Calculated properties

Al4P2AsSb (Cm), on the lattice of Ga4P2AsSb by DFT-LDA -> computed band gap E_g 0.69 eV
ZrCo6Ge6 (P6/mmm) by DFT-LDA -> lattice parameter along the a axis 4.949 angstrom, c-axis lattice parameter 7.613 angstrom, theoretical density 9.056 g/cc, mean nearest-neighbour distance 2.405 angstrom, min. Co–1NN distance 2.379 angstrom, distance from cobalt to the furthest atom in its first coordination sphere 2.567 angstrom; vs experimental value: a = 5.061, c = 7.808 Å (single crystal, X-ray diffraction), density 8.45 g/cm³
lithium aluminum oxide (LiAlO2) (P63/mmc) by SevenNet-l3i5 (machine-learned potential) -> lowest ω_opt(Γ) (< 0 if imaginary) -199.8 cm⁻¹
TiPt3Al6 (Amm2), at 5 GPa by PET-OMat-S (machine-learned potential) -> atomic volume 14.7 Å³ per atom
Mn2IrPd intermetallic (P4/mmm) by LDA (VWN) -> total magnetic moment per atom 0.00 μ_B/atom
LiAlI4, sheet by DFT-LDA -> VBM depth below vacuum 5.99 eV
Hf5NbC3N3 (P3m1) by MACE-MPA-0 (machine-learned potential) -> single-crystal elastic constant C44 173.6 GPa
rhombohedral LaAlO3, under 6 GPa pressure by GGA-PBEsol -> lattice parameter along the a axis 5.301 angstrom, c-axis lattice parameter 12.93 angstrom, theoretical density 6.775 g/cc, mean nearest-neighbour distance 1.999 angstrom, min. Al–1NN distance 1.879 angstrom, distance from aluminum to the furthest atom in its first coordination sphere 1.879 angstrom; vs experimental value: LaAlO3 (perovskite, R-3c) at ambient pressure: density 6.532 g/cm³ (from unit-cell volume); LaAlO3 (rhombohedral perovskite, R-3c) at ambient pressure: a = 3.791 Å (pseudocubic cell)
W2SeTe3 (Imm2), Imm2 atomic arrangement with 29% mixed pairs by r2SCAN+rVV10 (remark: doubtful: it includes the strain energy of another functional's geometry) -> total energy minus that of the Imm2 configuration in which 36% of pairs are unlike -2.875 meV atom⁻¹
magnesium cadmium zinc sulfide (MgCd4ZnS6) (P3m1), (10-10) biaxial strain, ε = -2.4% by PET-MAD-S 1.6 (machine-learned potential) -> elastic strain energy 7.014 meV atom⁻¹, direction-averaged in-plane stress σ_ip (positive for tension) -1.966 GPa
cubic AlP by GW (G₀W₀@PBE) -> computed band gap E_g 2.44 eV; vs experimental value: band gap 2.5 eV (0 K)
hafnium molybdenum nitride (HfMo3N4) (P2/m) by MACE-MPA-0 (machine-learned potential) -> formation energy -0.59 eV/atom